Calculated properties

crystal & system & method & remark & result \\
\hline
solid Ti(C5H5)(C3H3N2)Cl2 (C3H3N2 has SMILES c1cn[n-]c1) & molecular crystal, space group Pbca, 8 formula units per primitive cell & r²SCAN+rVV10//rev-vdW-DF2 & the same calculation in rev-vdW-DF2 missed its lab check on differences between like compounds & sublimation energy at 0 K without ZPE 112.4 kJ/mol; sublimation enthalpy at 298 K from the static energy with a −2RT correction 107.4 kJ/mol \\
solid In(tBu)3 & molecular crystal, space group P21/c, 4 formula units per primitive cell & r²SCAN+rVV10//rev-vdW-DF2 & the same calculation in rev-vdW-DF2 missed its lab check on differences between like compounds & sublimation energy at 0 K without ZPE 100.5 kJ/mol; sublimation enthalpy at 298 K from the static energy with a −2RT correction 95.5 kJ/mol \\
sublimation of CrO$_{2}$F$_{2}$ & layered structure, space group P21/c, 4 formula units per primitive cell & PBE0-D4//rev-vdW-DF2 & the same calculation in rev-vdW-DF2 missed its lab check on differences between like compounds; the volume may be wrong, to judge by measurements; the crystal's bond lengths may be wrong, to judge by measurements & sublimation energy at 0 K without ZPE 36.3 kJ/mol; solid-to-gas enthalpy change at 298 K 31.3 kJ/mol; van der Waals (D4) contribution to the static-lattice sublimation energy 46.5 kJ/mol \\
sublimation In2(C7H8NO)2(Me)4(s) → In2(C7H8NO)2(Me)4(g) (C7H8NO has SMILES CC([O-])c1ccccn1) & molecular crystal, space group P2/c, 2 formula units per primitive cell, hypothetical packing copied from the Ga analogue & r²SCAN-D4//rev-vdW-DF2 & the same calculation in rev-vdW-DF2 missed its lab check on differences between like compounds & sublimation energy at 0 K without ZPE 151.7 kJ/mol; sublimation enthalpy at 298 K from the static energy with a −2RT correction 146.7 kJ/mol; van der Waals (D4) contribution to the static-lattice sublimation energy 94.3 kJ/mol \\
solid Cu2(C6H10)2(C2O4) (C6H10 has SMILES CCC#CCC, C2O4 has SMILES O=C([O-])C(=O)[O-]) & molecular crystal, space group P21/c, 2 formula units per primitive cell & r²SCAN+rVV10//rev-vdW-DF2 & the same calculation in rev-vdW-DF2 missed its lab check on differences between like compounds & sublimation energy at 0 K without ZPE 190.0 kJ/mol; solid-to-gas enthalpy change at 298 K 186.2 kJ/mol \\
solid W(NtBu)2(py)2Cl2 & molecular crystal, space group Pna21, 4 formula units per primitive cell & PBE0-D4//rev-vdW-DF2 & the same calculation in rev-vdW-DF2 missed its lab check on differences between like compounds & sublimation energy at 0 K without ZPE 143.5 kJ/mol; sublimation enthalpy at 298 K from the static energy with a −2RT correction 138.6 kJ/mol; van der Waals (D4) contribution to the static-lattice sublimation energy 142.1 kJ/mol \\
solid Ti(C11H19O4)2(NMe2)2 (C11H19O4 has SMILES CC(C)(C)OC(=O)C=C([O-])OC(C)(C)C) & molecular crystal, space group P-1, 4 formula units per primitive cell & rev-vdW-DF2 & this method missed its lab check on differences between like compounds; this functional's sublimation energies depend on the pseudopotentials & sublimation energy at 0 K without ZPE 141.9 kJ/mol; sublimation enthalpy at 298 K from the static energy with a −2RT correction 136.9 kJ/mol; intermolecular cohesive energy (molecules fixed in their crystal conformation) 148.1 kJ/mol; molecular relaxation energy (gas-phase minimum minus isolated molecule at its crystal geometry) -6.2 kJ/mol \\
solid Al(PMe3)Cl3 & molecular crystal, space group P21/m, 2 formula units per primitive cell & r²SCAN-D4//rev-vdW-DF2 & the same calculation in rev-vdW-DF2 missed its lab check on differences between like compounds & sublimation energy at 0 K without ZPE 99.3 kJ/mol; solid-to-gas enthalpy change at 298 K 94.5 kJ/mol; van der Waals (D4) contribution to the static-lattice sublimation energy 43.4 kJ/mol \\
the sublimation 1/2 Mo2(O2CCF3)4(s) → MoC4F6O4(g) & molecular crystal, space group P-1, 1 formula unit per primitive cell & r²SCAN+rVV10//rev-vdW-DF2 & the same calculation in rev-vdW-DF2 missed its lab check on differences between like compounds & sublimation energy at 0 K without ZPE 372.0 kJ/mol; solid-to-gas enthalpy change at 298 K 364.1 kJ/mol \\
sublimation 1/2 Mn2(C4H14NSi2)4(s) → MnC8H28N2Si4(g) (C4H14NSi2 has SMILES C[SiH](C)[N-][SiH](C)C) & molecular crystal, space group P-1, 1 formula unit per primitive cell & rev-vdW-DF2 & this method missed its lab check on differences between like compounds; the crystal's bond lengths may be wrong, to judge by measurements; this functional's sublimation energies depend on the pseudopotentials & sublimation energy at 0 K without ZPE 181.1 kJ/mol; sublimation enthalpy at 298 K from the static energy with a −2RT correction 176.1 kJ/mol \\
solid Ti(C11H21Si2)(C5H4SiMe3)Cl2 (C11H21Si2 has SMILES C[Si](C)(C)c1cc[c-]([Si](C)(C)C)c1, C5H4SiMe3 has SMILES C[Si](C)(C)c1cc[cH-]c1) & molecular crystal, space group P21/c, 4 formula units per primitive cell & PBE0-D4//rev-vdW-DF2 & the same calculation in rev-vdW-DF2 missed its lab check on differences between like compounds & sublimation energy at 0 K without ZPE 135.3 kJ/mol; sublimation enthalpy at 298 K from the static energy with a −2RT correction 130.3 kJ/mol; van der Waals (D4) contribution to the static-lattice sublimation energy 143.0 kJ/mol \\
the sublimation Zn2(C7H12NS2)4(s) → Zn2(C7H12NS2)4(g) (C7H12NS2 has SMILES S=C([S-])N1CCCCCC1) & molecular crystal, space group P21/c, 2 formula units per primitive cell & r²SCAN-D4//rev-vdW-DF2 & the same calculation in rev-vdW-DF2 missed its lab check on differences between like compounds & sublimation energy at 0 K without ZPE 259.8 kJ/mol; sublimation enthalpy at 298 K from the static energy with a −2RT correction 254.9 kJ/mol; van der Waals (D4) contribution to the static-lattice sublimation energy 160.4 kJ/mol \\
the sublimation Ga2(mmp)2Cl4(s) → Ga2(mmp)2Cl4(g) & molecular crystal, space group P21/c, 2 formula units per primitive cell & r²SCAN+rVV10//rev-vdW-DF2 & the same calculation in rev-vdW-DF2 missed its lab check on differences between like compounds & sublimation energy at 0 K without ZPE 150.8 kJ/mol; solid-to-gas enthalpy change at 298 K 145.7 kJ/mol \\
solid C6H18Ge2S (SMILES [CH3][Ge]([CH3])([CH3])[S][Ge]([CH3])([CH3])[CH3]) & molecular crystal, space group C2/c, 2 formula units per primitive cell, hypothetical packing copied from the Si analogue & rev-vdW-DF2 & this method missed its lab check on differences between like compounds; this functional's sublimation energies depend on the pseudopotentials & sublimation energy at 0 K without ZPE 81.2 kJ/mol; solid-to-gas enthalpy change at 298 K 76.5 kJ/mol; intermolecular cohesive energy (molecules fixed in their crystal conformation) 85.1 kJ/mol; molecular relaxation energy (gas-phase minimum minus isolated molecule at its crystal geometry) -3.8 kJ/mol \\
solid Zr(C6H7N2)2(NMe2)2 (C6H7N2 has SMILES CN=c1cccc[n-]1) & molecular crystal, space group Fdd2, 2 formula units per primitive cell, hypothetical packing copied from the Ti analogue & r²SCAN-D4//rev-vdW-DF2 & the same calculation in rev-vdW-DF2 missed its lab check on differences between like compounds & sublimation energy at 0 K without ZPE 119.8 kJ/mol; sublimation enthalpy at 298 K from the static energy with a −2RT correction 114.8 kJ/mol; van der Waals (D4) contribution to the static-lattice sublimation energy 81.7 kJ/mol \\
solid Hf(C13H14)(OMe)(Me) (C13H14 has SMILES CC(C)(c1ccc[cH-]1)c1ccc[cH-]1) & molecular crystal, space group P21/c, 4 formula units per primitive cell, hypothetical packing copied from the Zr analogue & rev-vdW-DF2 & this method missed its lab check on differences between like compounds; this functional's sublimation energies depend on the pseudopotentials & sublimation energy at 0 K without ZPE 112.3 kJ/mol; solid-to-gas enthalpy change at 298 K 107.9 kJ/mol; intermolecular cohesive energy (molecules fixed in their crystal conformation) 116.3 kJ/mol; molecular relaxation energy (gas-phase minimum minus isolated molecule at its crystal geometry) -4.0 kJ/mol \\
solid C17H45GeN3Si4 (SMILES CC(C)(C)C1=[N+]([Si](C)(C)C)[Ge-]([N]([Si](C)(C)C)[Si](C)(C)C)[N]1[Si](C)(C)C) & molecular crystal, space group P21/c, 4 formula units per primitive cell & rev-vdW-DF2 & this method missed its lab check on differences between like compounds; this functional's sublimation energies depend on the pseudopotentials & sublimation energy at 0 K without ZPE 135.1 kJ/mol; sublimation enthalpy at 298 K from the static energy with a −2RT correction 130.2 kJ/mol; intermolecular cohesive energy (molecules fixed in their crystal conformation) 140.6 kJ/mol; molecular relaxation energy (gas-phase minimum minus isolated molecule at its crystal geometry) -5.5 kJ/mol \\
Hf(C$_{5}$H$_{5}$)$_{3}$(cr) & molecular crystal, space group P63/m, 2 formula units per primitive cell & PBE0-D4//rev-vdW-DF2 & the same calculation in rev-vdW-DF2 missed its lab check on differences between like compounds & sublimation energy at 0 K without ZPE 105.1 kJ/mol; sublimation enthalpy at 298 K from the static energy with a −2RT correction 100.2 kJ/mol; van der Waals (D4) contribution to the static-lattice sublimation energy 105.5 kJ/mol \\
sublimation of Co$_{2}$(CO)$_{8}$ & molecular crystal, space group P21/m, 4 formula units per primitive cell & r²SCAN+rVV10//rev-vdW-DF2 & the same calculation in rev-vdW-DF2 missed its lab check on differences between like compounds & sublimation energy at 0 K without ZPE 103.0 kJ/mol; solid-to-gas enthalpy change at 298 K 98.1 kJ/mol \\
solid Ni(C13H14) (C13H14 has SMILES c1c[cH-]c(CCCc2ccc[cH-]2)c1) & molecular crystal, space group P21/c, 4 formula units per primitive cell & r²SCAN+rVV10//rev-vdW-DF2 & the same calculation in rev-vdW-DF2 missed its lab check on differences between like compounds & sublimation energy at 0 K without ZPE 103.0 kJ/mol; sublimation enthalpy at 298 K from the static energy with a −2RT correction 98.0 kJ/mol \\
solid Al(C14H22N5)(Me)2 (C14H22N5 has SMILES Cc1cc(C)n(CC[N-]CCn2nc(C)cc2C)n1) & molecular crystal, space group P21/c, 4 formula units per primitive cell & r²SCAN-D4//rev-vdW-DF2 & the same calculation in rev-vdW-DF2 missed its lab check on differences between like compounds & sublimation energy at 0 K without ZPE 134.9 kJ/mol; sublimation enthalpy at 298 K from the static energy with a −2RT correction 130.0 kJ/mol; van der Waals (D4) contribution to the static-lattice sublimation energy 76.0 kJ/mol \\
solid Cd(C8H20N2)(hfac)2 (C8H20N2 has SMILES CCN(C)CCN(C)CC) & molecular crystal, space group P21/c, 4 formula units per primitive cell, an ordered model of a disordered crystal & r²SCAN+rVV10//rev-vdW-DF2 & the same calculation in rev-vdW-DF2 missed its lab check on differences between like compounds & sublimation energy at 0 K without ZPE 156.9 kJ/mol; sublimation enthalpy at 298 K from the static energy with a −2RT correction 152.0 kJ/mol \\
sublimation of 2 VOF$_{3}$(s) to V$_{2}$F$_{6}$O$_{2}$(g) & layered structure, space group P21/c, 4 formula units per primitive cell & r²SCAN+rVV10//rev-vdW-DF2 & the same calculation in rev-vdW-DF2 missed its lab check on differences between like compounds; the volume may be wrong, to judge by measurements & sublimation energy at 0 K without ZPE 118.0 kJ/mol; solid-to-gas enthalpy change at 298 K 113.6 kJ/mol \\
solid Hf(C7H13N2)2(NMe2)2 (C7H13N2 has SMILES CN=C(C)C=C(C)[N-]C) & molecular crystal, space group P21/c, 4 formula units per primitive cell, hypothetical packing copied from the Zr analogue & PBE0-D4//rev-vdW-DF2 & the same calculation in rev-vdW-DF2 missed its lab check on differences between like compounds & sublimation energy at 0 K without ZPE 110.4 kJ/mol; sublimation enthalpy at 298 K from the static energy with a −2RT correction 105.4 kJ/mol; van der Waals (D4) contribution to the static-lattice sublimation energy 132.5 kJ/mol \\
solid C24H54O3Si3 (SMILES CC(C)(C)[Si]1(C(C)(C)C)O[Si](C(C)(C)C)(C(C)(C)C)O[Si](C(C)(C)C)(C(C)(C)C)O1) & molecular crystal, space group R-3c, 2 formula units per primitive cell & r²SCAN+rVV10//rev-vdW-DF2 & the same calculation in rev-vdW-DF2 missed its lab check on differences between like compounds & sublimation energy at 0 K without ZPE 158.5 kJ/mol; sublimation enthalpy at 298 K from the static energy with a −2RT correction 153.5 kJ/mol \\
solid Al2(C5H12N2)(Me)4 & molecular crystal, space group P2/c, 2 formula units per primitive cell & r²SCAN-D4//rev-vdW-DF2 & the same calculation in rev-vdW-DF2 missed its lab check on differences between like compounds & sublimation energy at 0 K without ZPE 100.1 kJ/mol; solid-to-gas enthalpy change at 298 K 95.1 kJ/mol; van der Waals (D4) contribution to the static-lattice sublimation energy 56.0 kJ/mol \\
solid Al(NMe3)H3 & molecular crystal, space group R3m, 1 formula unit per primitive cell, hypothetical packing copied from the Ga analogue & r²SCAN-D4//rev-vdW-DF2 & the same calculation in rev-vdW-DF2 missed its lab check on differences between like compounds; the crystal has an imaginary mode & sublimation energy at 0 K without ZPE 66.0 kJ/mol; solid-to-gas enthalpy change at 298 K 62.0 kJ/mol; van der Waals (D4) contribution to the static-lattice sublimation energy 26.0 kJ/mol \\
solid Cr(C8H10)(CO)3 (C8H10 has SMILES Cc1cccc(C)c1) & molecular crystal, space group P21/m, 2 formula units per primitive cell & rev-vdW-DF2 & this method missed its lab check on differences between like compounds; this functional's sublimation energies depend on the pseudopotentials & sublimation energy at 0 K without ZPE 106.4 kJ/mol; solid-to-gas enthalpy change at 298 K 100.4 kJ/mol; intermolecular cohesive energy (molecules fixed in their crystal conformation) 109.1 kJ/mol; molecular relaxation energy (gas-phase minimum minus isolated molecule at its crystal geometry) -2.7 kJ/mol \\
solid Er(C11H20NO2)3 (C11H20NO2 has SMILES COCCN=C(C)C=C([O-])C(C)(C)C) & molecular crystal, space group P-1, 2 formula units per primitive cell & PBE0-D4//rev-vdW-DF2 & the same calculation in rev-vdW-DF2 missed its lab check on differences between like compounds & sublimation energy at 0 K without ZPE 146.7 kJ/mol; sublimation enthalpy at 298 K from the static energy with a −2RT correction 141.7 kJ/mol; van der Waals (D4) contribution to the static-lattice sublimation energy 186.8 kJ/mol \\
solid Ru(C14H16) (C14H16 has SMILES CC(CCc1ccc[cH-]1)c1ccc[cH-]1) & molecular crystal, space group P21/c, 4 formula units per primitive cell, hypothetical packing copied from the Fe analogue & rev-vdW-DF2 & this method missed its lab check on differences between like compounds; this functional's sublimation energies depend on the pseudopotentials & sublimation energy at 0 K without ZPE 104.5 kJ/mol; sublimation enthalpy at 298 K from the static energy with a −2RT correction 99.5 kJ/mol; intermolecular cohesive energy (molecules fixed in their crystal conformation) 105.4 kJ/mol; molecular relaxation energy (gas-phase minimum minus isolated molecule at its crystal geometry) -0.9 kJ/mol \\
sublimation Ga2(C8H15N2)2(Et)4(s) → Ga2(C8H15N2)2(Et)4(g) (C8H15N2 has SMILES CCC(C)N=C1CCC[N-]1) & molecular crystal, space group P21/c, 2 formula units per primitive cell, hypothetical packing copied from the Al analogue & PBE0-D4//rev-vdW-DF2 & the same calculation in rev-vdW-DF2 missed its lab check on differences between like compounds & sublimation energy at 0 K without ZPE 138.3 kJ/mol; solid-to-gas enthalpy change at 298 K 135.5 kJ/mol; van der Waals (D4) contribution to the static-lattice sublimation energy 160.9 kJ/mol \\
sublimation 1/2 Ga2(C4H7O3)2(Me)4(s) → GaC6H13O3(g) (C4H7O3 has SMILES COC(=O)C(C)[O-]) & molecular crystal, space group P21/c, 2 formula units per primitive cell & rev-vdW-DF2 & this method missed its lab check on differences between like compounds; this functional's sublimation energies depend on the pseudopotentials & sublimation energy at 0 K without ZPE 126.9 kJ/mol; solid-to-gas enthalpy change at 298 K 119.6 kJ/mol \\